DFT results

We ran r2SCAN on Cu2Zr2Mg [P4/mbm, no. 127] and found that its E_f is -0.1 eV/atom.